First-principles data

compound; system; functional; remark; result
oxidation of the Si-Si bond in the SiH3-SiH3 cluster (a model for silicon) by H2O2 in aqueous medium; no additional explicit waters, 1 M etchant, concerted oxidation; DLPNO-CCSD(T)/CBS//B3LYP-D4 plus ωB97M-V/SMD solvation; this method missed its lab check; "Gibbs free energy of the reactant complex relative to the separated reactants at 25 °C 23.3 kJ/mol; Gibbs energy of the transition state relative to the separated reactants (2 Si-O bonds form, Si-Si breaks and O-O breaks, 25 °C) 170.3 kJ/mol; relative Gibbs energy of the post-reaction complex (25 °C, separated reactants as zero) -499.6 kJ/mol"
intermediate IM1 of aqueous-phase Si–N cleavage by HF in the Si3N4 model cluster SiF3-NHSi(NH2)3; "3 further explicit waters, etchant at 1 mol/L, associative path; at this point: adduct"; B3LYP-D4/C-PCM; -; Si–N(leaving group) distance 1.720 angstrom